First-principles data

Q: What does r2SCAN+U give for NaCeIn2Br6 [R3]?
A: The average Bader volume of Na is 9.9 Å³, the average Bader volume of Ce is 21.1 Å³, the average Bader volume of In is 35.2 Å³ and the average Bader volume of Br is 43.0 Å³.

Q: What does r2SCAN+rVV10 give for C16H15ClN2O6 [P-1]?
A: The computed minimum direct band gap is 1.73 eV.